Simulation summary

trigonal Li2BaMnV2O8 (P-3) by r2SCAN+U (remark: without scattering by spins) → lattice thermal conductivity along the a axis at room temperature from the Boltzmann transport equation with r2SCAN+U 3.24 W m⁻¹ K⁻¹, lattice thermal conductivity along the b axis at room temperature (BTE, r2SCAN+U) 3.24 W m⁻¹ K⁻¹, phonon thermal conductivity in the c direction at room temperature from the BTE with r2SCAN+U force constants 2.81 W m⁻¹ K⁻¹, lattice thermal conductivity along the most conductive direction at room temperature (BTE, r2SCAN+U) 3.24 W m⁻¹ K⁻¹, average lattice thermal conductivity of the isotopically pure crystal at room temperature (BTE, r2SCAN+U) 3.12 W m⁻¹ K⁻¹
orthorhombic barium bismuth tantalate (Fmm2) by DFT-HSE06 → E_f -2.4 eV/atom
cubic potassium magnesium hydride (Pm-3m) by r2SCAN+rVV10 → net magnetic moment μ 0.0 μB/atom
CdBe2Te3 (Cc) by AMSET without the carriers' screening of phonons (r2SCAN's bands fitted to HSE06's, with spin-orbit coupling) → ratio of POP to total scattering rate for holes in the pristine crystal at T = 900 K 94 %, best-to-worst-axis S²σ ratio at 900 K from AMSET, at the hole concentration that maximises the best-axis S²σ 1.2, p-type PF_max (AMSET, best axis, 900 K) 17.3 μW/(cm K²), AMSET electrical conductivity at 900 K for a hole concentration of 10¹⁹ cm⁻³ 31 S/cm, hole mobility at p = 10¹⁹ cm⁻³ and 900 K (AMSET) 19 cm² V⁻¹ s⁻¹
cubic CaAuBi by Ziman's formula (on r2SCAN's electron-phonon coupling, with PBEsol's spin-orbit correction) → phonon-limited TCR at room temperature (r2SCAN, including any SOC correction) 0.345 % per K
(0001) rhombohedral ordered In1.5Ga0.5O3 surface (R3) by r2SCAN+rVV10 → surface energy per unit area 1.5 J m⁻²
ZrNbC2 (R-3m) by DFT-r2SCAN → ρph(300 K) along the best-conducting direction (r2SCAN) 20.12 micro-ohm cm, ρ_max/ρ_min over crystal directions in r2SCAN 1.19, phonon-limited resistivity at 77 K from the Ziman formula (r2SCAN) 2.07 micro-ohm cm, temperature coefficient of resistivity (TCR) due to electron-phonon scattering at room temperature, calculated with r2SCAN 0.450 % per K, Drude relaxation time at room temperature (r2SCAN) 6.7 fs, r2SCAN plasma frequency 5.69 eV
cubic Zr3SnO8 (P-43m) by an optimally tuned hybrid (PBE-based, with a spin-orbit correction) → calculated smallest vertical gap minus fundamental gap at the optimally tuned hybrid level 0.04 eV
orthorhombic SrAg2GeTe4 (I222) by DFT-r2SCAN → E_f -0.6 eV/atom
Lu2Mo2C3 (C2/m) by DFT-r2SCAN → width of the photon-energy interval showing hyperbolic behaviour 0.00 eV, CIELAB chroma C*ab 3, L* colour parameter 73, a* (redness/greenness) -1, b* value 3.1, lowest plasma energy Ep over electric-field directions 2.13 eV
PdPt8 (I4/mmm) by DFT-r2SCAN → mass density 20.15 g/cm³, decomposition energy ΔEd (compound minus competing phases) 5 meV/atom, E_coh per atom 5.49 eV/atom, N(EF) 1.46 per eV per atom
TbS (Pm-3m) by DFT-PBEsol → mass density 8.34 g/cm³, N(EF) 0.87 per eV per atom; vs experiment: TbS (NaCl type, Fm-3m): density = 7.56 g/cm³
inverse spinel zinc orthostannate (Imma) by r2SCANh → calculated band-gap energy 2.6 eV
monoclinic LaCO (C2/m) by DFT-r2SCAN → V/N 17 Å^3/atom
orthorhombic Ca4Bi6O13 (Amm2) by r2SCAN+rVV10 → V/N 16 Å^3/atom
orthorhombic magnesium diselenite (Pbcn) by Boltzmann equation in r2SCAN → off-diagonal fraction κOD/κL at room temperature (BTE, r2SCAN) 12.62 %, average relative linewidth ⟨Γ/ω⟩ at room temperature from the r2SCAN phonon Boltzmann equation 2.19 %